Computed values

We ran r2SCAN+rVV10 on a bilayer of WSiGeN4 (N-Si-N-W-N-Ge-N from the bottom) on MoSi2N4 with its upper layer shifted 1/6 of the cell's long diagonal from AbBcBbA AcCbCcA stacking (sites lettered from the bottom, anions in capitals, strained to a common lattice, AbBcBbA BaAcAaB is at 1/3) (remark: not checked against measurements) and found that its energy relative to AbBcBbA BaAcAaB stacking is 56.54 meV per unit cell, its interlayer spacing d (between the facing atomic planes) is 3.225 Å and its electrostatic potential step Δφ across the slab (vacuum above minus below) is -555.7 mV.
We ran PBEsol ΔSCF on r2SCAN+rVV10 geometries on a C atom (bonded to 3 H and N; one of 4 alike) of intact adsorbed Zr(NEtMe)4 on bare cubic TaN(100), distorted (coverage 0.65 per nm²) (remark: not checked against measurements; the thin slab distorts; the surface is metastable, as it has a lower form; the slab is probably too thin, so it may be 0.4 eV off; the hole is probably overscreened in this small cell) and found that its core-level C 1s binding-energy shift (relative to C bonded to 3 H and N in gaseous Zr(NEtMe)4, a mean over 4 such atoms, after adding the adsorbate-free surface's work function) is -1.07 eV.
When a Ga atom (bonded to 5 O at 1.88 to 2.05 Å) in indium gallium oxide (amorphous, 1 In per 5 Ga) (undefected host, quenched structure no. 8) is calculated with LAK on r2SCAN geometries (remark: such values missed their lab check; a learned potential made the glass; the sign means little, as η is near 1), the ⁷¹Ga quadrupole coupling C_Q (eQV_zz/h) is 7.6 MHz.
We ran r2SCAN+rVV10 on an isolated Mo adatom at the B-type step (triangular microfacet) on Co(0001) and found that its total-energy difference, adatom at the base of the step minus adatom on the terrace is -0.807 eV.